Relaxed structures from a DFT study of the reaction O-WF3(OH)2* + H2O → O-WF2(OH)3* + HF (co-reactant's ligand exchange; following O-H* + WF6 → O-WF5* + HF and then O-WF5* + H2O → O-WF4(OH)* + HF and then O-WF4(OH)* + H2O → O-WF3(OH)2* + HF; the grafted W is bonded to one O of the surface) on α-cristobalite SiO2(101) with 4.9 single silanols per nm²

They can include metastable forms, forms that only their symmetry keeps from distorting, and reference structures, such as a clean host or a free molecule. Many lattices were held, and may come from another functional. Learned potentials proposed many of the starting structures, and made any amorphous part.

A slab (2 F, 18 H, 67 O, 32 Si and 1 W atoms), relaxed in r2SCAN+rVV10 with the first 40 atoms held:
120
Lattice="12.8567 0 0 -2.0524 12.6918 0 0 0 27.5" pbc="T T F"
H 7.08 2.814 6
H 3.353 5.987 6
H -0.375 9.16 6
H 8.755 12.333 6
H 1.73 0.184 6.474
H 10.859 3.357 6.474
H 7.132 6.53 6.474
H 3.405 9.703 6.474
O 5.86 1.102 7.332
O 2.133 4.275 7.332
O 11.262 7.448 7.332
O 7.535 10.621 7.332
Si 6.589 2.542 7.355
Si 2.862 5.715 7.355
Si -0.866 8.888 7.355
Si 8.264 12.061 7.355
Si 2.254 0.294 7.843
O 9.266 0.518 7.774
Si 11.383 3.467 7.843
O 5.539 3.691 7.774
Si 7.656 6.64 7.843
O 1.812 6.864 7.774
Si 3.929 9.813 7.843
O 10.942 10.037 7.774
O 0 2.816 7.898
O 9.129 5.989 7.898
O 5.402 9.162 7.898
O 1.675 12.335 7.898
Si 5.232 0.017 8.345
O 2.383 1.84 8.29
Si 1.505 3.19 8.345
O 11.512 5.013 8.29
Si 10.634 6.363 8.345
O 7.785 8.186 8.29
Si 6.907 9.536 8.345
O 4.058 11.358 8.29
O 7.806 2.577 8.414
O 4.078 5.75 8.414
O 0.351 8.923 8.414
O 9.48 12.096 8.414
Si 9.11 1.723 8.848
Si 1.645 8.063 8.848
O 10.411 2.677 8.864
Si 5.379 4.894 8.853
O 6.68 5.851 8.864
O 2.952 9.017 8.87
Si 10.776 11.237 8.85
O -0.771 12.187 8.868
O 5.251 0.614 9.847
O 1.563 3.828 9.827
O 10.678 7.028 9.812
O 6.908 10.142 9.845
O 1.4 7.464 10.326
O 10.536 10.667 10.339
O 8.943 1.157 10.351
O 5.207 4.319 10.353
O 0.18 2.102 11.219
O 9.228 5.351 11.188
Si 4.635 0.402 11.318
Si 0.917 3.542 11.273
Si 10.02 6.763 11.255
Si 6.306 9.932 11.329
O 5.466 8.551 11.377
O 1.817 11.672 11.4
O 3.625 1.615 11.647
O -0.138 4.715 11.617
O 9.002 7.957 11.619
O 5.33 11.182 11.67
Si 1.933 7.619 11.843
Si 9.486 1.402 11.859
Si 5.721 4.537 11.876
O -0.302 10.153 11.942
Si 11.089 10.823 11.852
O 3.408 6.982 11.966
O 10.941 0.748 12.081
O 7.193 3.913 12.093
O 9.614 2.968 12.223
Si 8.734 4.318 12.339
O 5.831 6.101 12.261
O 2.071 9.178 12.26
O -1.597 12.38 12.264
O 5.821 0.458 12.422
Si 12.494 1.076 12.357
O 2.066 3.57 12.415
O 11.191 6.741 12.37
Si 4.907 7.418 12.395
O 7.494 9.942 12.42
Si 1.199 10.538 12.378
Si -0.37 5.854 12.748
O 8.432 0.671 12.841
Si 3.415 2.758 12.782
O 4.685 3.753 12.841
O 0.92 6.831 12.83
Si 8.805 9.062 12.794
O 10.075 10.065 12.849
Si 5.133 12.355 12.76
O -0.163 1.771 13.819
O 8.931 5.021 13.796
O 4.964 7.933 13.933
O 1.203 11.001 13.934
H 0.706 1.662 14.226
O 3.128 2.081 14.234
H 9.828 4.994 14.161
O -0.739 5.148 14.168
O 8.581 8.348 14.225
O 4.961 11.689 14.23
H -0.388 4.263 14.326
H 8.61 7.384 14.255
H 4.188 8.441 14.275
H 1.785 11.687 14.317
H 3.86 1.648 14.688
H 2.426 9.878 14.806
O 3.317 9.63 15.121
H 5.848 8.888 15.312
O 2.896 12.2 15.648
O 5.714 9.665 15.895
W 4.451 10.996 15.873
H 2.313 12.16 16.418
F 5.535 12.245 16.734
F 3.729 10.707 17.572

A slab (2 F, 18 H, 67 O, 32 Si and 1 W atoms), relaxed in r2SCAN+rVV10 with the first 40 atoms held:
120
Lattice="12.8567 0 0 -2.0524 12.6918 0 0 0 27.5" pbc="T T F"
H 7.08 2.814 6
H 3.353 5.987 6
H -0.375 9.16 6
H 8.755 12.333 6
H 1.73 0.184 6.474
H 10.859 3.357 6.474
H 7.132 6.53 6.474
H 3.405 9.703 6.474
O 5.86 1.102 7.332
O 2.133 4.275 7.332
O 11.262 7.448 7.332
O 7.535 10.621 7.332
Si 6.589 2.542 7.355
Si 2.862 5.715 7.355
Si -0.866 8.888 7.355
Si 8.264 12.061 7.355
Si 2.254 0.294 7.843
O 9.266 0.518 7.774
Si 11.383 3.467 7.843
O 5.539 3.691 7.774
Si 7.656 6.64 7.843
O 1.812 6.864 7.774
Si 3.929 9.813 7.843
O 10.942 10.037 7.774
O 0 2.816 7.898
O 9.129 5.989 7.898
O 5.402 9.162 7.898
O 1.675 12.335 7.898
Si 5.232 0.017 8.345
O 2.383 1.84 8.29
Si 1.505 3.19 8.345
O 11.512 5.013 8.29
Si 10.634 6.363 8.345
O 7.785 8.186 8.29
Si 6.907 9.536 8.345
O 4.058 11.358 8.29
O 7.806 2.577 8.414
O 4.078 5.75 8.414
O 0.351 8.923 8.414
O 9.48 12.096 8.414
Si 9.109 1.723 8.846
Si 5.379 4.892 8.85
Si 1.646 8.063 8.848
O 10.41 2.678 8.863
O 6.678 5.851 8.864
O 2.952 9.018 8.87
Si 10.78 11.238 8.854
O -0.771 12.191 8.868
O 5.25 0.608 9.849
O 1.563 3.829 9.826
O 10.642 7.042 9.813
O 6.911 10.156 9.832
O 8.938 1.156 10.344
O 5.209 4.281 10.335
O 1.399 7.467 10.328
O 10.584 10.676 10.359
O 0.17 2.107 11.216
O 9.222 5.366 11.207
Si 4.642 0.412 11.327
Si 0.915 3.544 11.27
Si 10.013 6.775 11.272
Si 6.278 9.981 11.305
O 5.452 8.596 11.38
O 1.798 11.692 11.417
O 3.625 1.632 11.634
O -0.139 4.716 11.613
O 5.314 11.242 11.609
O 8.992 7.953 11.701
Si 5.733 4.537 11.848
Si 1.954 7.61 11.84
Si 9.474 1.405 11.852
O 3.43 6.979 11.942
Si -1.747 10.847 11.883
O 10.929 0.74 12.064
O 7.196 3.899 12.091
O -0.281 10.195 12.056
O 9.628 2.973 12.203
O 5.864 6.112 12.153
Si 8.734 4.312 12.344
O 2.087 9.168 12.26
O -1.6 12.404 12.302
O 5.814 0.474 12.439
Si 12.471 1.093 12.356
O 2.063 3.562 12.413
O 11.208 6.758 12.361
Si 4.933 7.416 12.374
O 7.49 10.025 12.376
Si 1.255 10.539 12.414
Si -0.36 5.859 12.742
O 8.418 0.697 12.836
Si 3.431 2.775 12.767
O 4.684 3.79 12.834
O 0.94 6.821 12.827
Si 8.769 9.133 12.787
Si 5.129 12.359 12.771
O 10.073 10.085 12.862
O -0.215 1.811 13.813
O 8.926 4.995 13.81
O 5.073 7.818 13.919
O 1.482 10.954 13.978
O 3.195 2.06 14.216
H 9.826 4.98 14.167
O -0.737 5.154 14.161
O 5.015 11.633 14.191
H 0.631 1.681 14.259
H -0.414 4.256 14.301
O 8.414 8.523 14.265
H 1.489 11.873 14.264
H 8.474 7.565 14.371
H 4.448 8.434 14.36
H 3.907 2.102 14.86
H 2.797 9.986 14.887
H 6.94 9.256 15.176
O 3.63 9.633 15.264
O 6.287 9.763 15.709
W 4.89 10.903 15.935
F 3.348 12.027 16.125
F 5.883 12.406 16.466
O 4.656 10.451 17.739
H 4.125 10.944 18.371

A slab (2 F, 18 H, 67 O, 32 Si and 1 W atoms), relaxed in r2SCAN+rVV10 with the first 40 atoms held:
120
Lattice="12.8567 0 0 -2.0524 12.6918 0 0 0 27.5" pbc="T T F"
H 7.08 2.814 6
H 3.353 5.987 6
H -0.375 9.16 6
H 8.755 12.333 6
H 1.73 0.184 6.474
H 10.859 3.357 6.474
H 7.132 6.53 6.474
H 3.405 9.703 6.474
O 5.86 1.102 7.332
O 2.133 4.275 7.332
O 11.262 7.448 7.332
O 7.535 10.621 7.332
Si 6.589 2.542 7.355
Si 2.862 5.715 7.355
Si -0.866 8.888 7.355
Si 8.264 12.061 7.355
Si 2.254 0.294 7.843
O 9.266 0.518 7.774
Si 11.383 3.467 7.843
O 5.539 3.691 7.774
Si 7.656 6.64 7.843
O 1.812 6.864 7.774
Si 3.929 9.813 7.843
O 10.942 10.037 7.774
O 0 2.816 7.898
O 9.129 5.989 7.898
O 5.402 9.162 7.898
O 1.675 12.335 7.898
Si 5.232 0.017 8.345
O 2.383 1.84 8.29
Si 1.505 3.19 8.345
O 11.512 5.013 8.29
Si 10.634 6.363 8.345
O 7.785 8.186 8.29
Si 6.907 9.536 8.345
O 4.058 11.358 8.29
O 7.806 2.577 8.414
O 4.078 5.75 8.414
O 0.351 8.923 8.414
O 9.48 12.096 8.414
Si 9.11 1.722 8.849
Si 1.646 8.064 8.848
Si 10.776 11.238 8.85
O 10.411 2.677 8.864
Si 5.38 4.895 8.854
O 6.68 5.851 8.864
O 2.952 9.018 8.871
O -0.77 12.187 8.869
O 1.56 3.828 9.827
O 10.661 7.034 9.812
O 6.934 10.148 9.836
O 5.247 0.599 9.854
O 1.401 7.469 10.328
O 10.533 10.666 10.338
O 8.941 1.157 10.351
O 5.208 4.329 10.359
O 0.179 2.103 11.226
O 9.229 5.35 11.197
Si 4.643 0.404 11.335
Si 0.916 3.543 11.275
Si 10.012 6.766 11.26
O 5.459 8.566 11.34
Si 6.298 9.948 11.303
O 1.793 11.69 11.436
O -0.138 4.716 11.62
O 8.988 7.949 11.648
O 5.328 11.21 11.596
O 3.649 1.634 11.656
Si 1.931 7.625 11.845
Si 9.479 1.397 11.861
Si 5.718 4.56 11.882
O -0.314 10.146 11.948
Si 11.08 10.824 11.852
O 3.408 6.996 11.976
O 10.937 0.748 12.079
O 7.187 3.931 12.11
O 9.603 2.963 12.226
Si 8.732 4.319 12.349
O 5.83 6.127 12.256
O 2.063 9.184 12.267
O -1.6 12.379 12.266
O 5.827 0.441 12.441
Si 12.488 1.076 12.36
O 2.067 3.572 12.415
O 11.193 6.751 12.364
Si 4.908 7.449 12.383
O 7.475 9.962 12.408
Si 1.184 10.536 12.39
Si -0.372 5.86 12.746
O 8.432 0.659 12.841
Si 3.423 2.774 12.788
O 0.92 6.833 12.831
Si 8.779 9.081 12.794
O 10.059 10.071 12.848
Si 5.145 12.326 12.751
O 4.679 3.786 12.851
O -0.172 1.763 13.825
O 8.939 5.016 13.807
O 5.007 8.002 13.902
O 1.194 10.964 13.962
H 0.693 1.648 14.238
O 3.132 2.095 14.239
H 9.843 5.002 14.157
O -0.752 5.163 14.168
O 8.516 8.413 14.246
O 5.017 11.557 14.163
H -0.384 4.289 14.346
H 8.546 7.451 14.307
H 4.244 8.454 14.302
H 1.667 11.741 14.303
H 3.869 1.73 14.741
H 2.347 9.969 14.889
H 6.25 9.328 15.313
O 3.225 9.728 15.268
F 2.927 12.262 15.481
W 4.418 11.053 15.875
O 5.785 9.827 16.006
F 5.286 12.608 16.496
O 3.875 10.891 17.662
H 4.051 11.555 18.336

A slab (2 F, 18 H, 67 O, 32 Si and 1 W atoms), relaxed in r2SCAN+rVV10 with the first 40 atoms held:
120
Lattice="12.8567 0 0 -2.0524 12.6918 0 0 0 27.5" pbc="T T F"
H 7.08 2.814 6
H 3.353 5.987 6
H -0.375 9.16 6
H 8.755 12.333 6
H 1.73 0.184 6.474
H 10.859 3.357 6.474
H 7.132 6.53 6.474
H 3.405 9.703 6.474
O 5.86 1.102 7.332
O 2.133 4.275 7.332
O 11.262 7.448 7.332
O 7.535 10.621 7.332
Si 6.589 2.542 7.355
Si 2.862 5.715 7.355
Si -0.866 8.888 7.355
Si 8.264 12.061 7.355
Si 2.254 0.294 7.843
O 9.266 0.518 7.774
Si 11.383 3.467 7.843
O 5.539 3.691 7.774
Si 7.656 6.64 7.843
O 1.812 6.864 7.774
Si 3.929 9.813 7.843
O 10.942 10.037 7.774
O 0 2.816 7.898
O 9.129 5.989 7.898
O 5.402 9.162 7.898
O 1.675 12.335 7.898
Si 5.232 0.017 8.345
O 2.383 1.84 8.29
Si 1.505 3.19 8.345
O 11.512 5.013 8.29
Si 10.634 6.363 8.345
O 7.785 8.186 8.29
Si 6.907 9.536 8.345
O 4.058 11.358 8.29
O 7.806 2.577 8.414
O 4.078 5.75 8.414
O 0.351 8.923 8.414
O 9.48 12.096 8.414
Si 9.11 1.723 8.848
Si 1.645 8.065 8.848
O 10.41 2.678 8.864
Si 5.378 4.893 8.856
O 6.68 5.849 8.865
O 2.955 9.014 8.87
Si 10.778 11.237 8.852
O -0.773 12.19 8.866
O 5.262 0.628 9.841
O 1.554 3.834 9.821
O 10.674 7.019 9.816
O 6.912 10.143 9.845
O 8.944 1.152 10.349
O 1.39 7.482 10.333
O 10.553 10.664 10.343
O 5.192 4.321 10.357
O 0.165 2.104 11.21
O 9.219 5.336 11.189
Si 4.619 0.356 11.295
Si 0.908 3.542 11.265
Si 10.013 6.747 11.256
O 5.495 8.499 11.338
Si 6.307 9.9 11.321
O 1.808 11.62 11.274
O -0.144 4.715 11.614
O 8.995 7.941 11.621
O 3.596 1.552 11.65
O 5.304 11.122 11.682
Si 9.47 1.389 11.863
Si 5.689 4.503 11.89
Si 1.92 7.628 11.851
Si 11.095 10.828 11.862
O 3.393 6.982 11.964
O -0.292 10.177 11.986
O 10.929 0.751 12.103
O 7.174 3.902 12.094
O 9.586 2.953 12.24
Si 8.713 4.309 12.34
O 5.787 6.063 12.307
O 2.074 9.176 12.296
O -1.614 12.386 12.27
O 5.795 0.393 12.414
Si 12.485 1.086 12.361
O 2.07 3.571 12.391
O 11.179 6.728 12.377
Si 4.896 7.405 12.378
O 7.486 9.923 12.421
Si 1.23 10.56 12.366
Si -0.375 5.847 12.75
O 8.408 0.637 12.822
Si 3.381 2.702 12.775
O 4.667 3.682 12.838
O 0.909 6.832 12.835
Si 8.804 9.052 12.79
O 10.072 10.056 12.843
Si 5.114 12.312 12.753
O -0.15 1.793 13.814
O 8.91 5.02 13.795
O 1.353 11.228 13.834
O 4.968 7.988 13.895
H 0.748 1.727 14.174
O 3.017 2.034 14.212
H 9.808 4.989 14.157
O -0.732 5.136 14.17
O 8.57 8.34 14.224
H 4.213 8.51 14.236
O 4.991 11.668 14.246
H -0.399 4.24 14.308
H 8.617 7.376 14.252
H 3.519 1.266 14.511
H 1.98 10.812 14.451
H 6.078 8.984 15.109
O 3.33 9.731 15.274
O 5.98 9.718 15.749
W 4.679 11.003 15.946
H 2.833 9.269 15.96
F 3.211 12.216 16.003
O 5.727 12.163 16.944
F 4.063 10.349 17.613
H 5.604 12.444 17.856
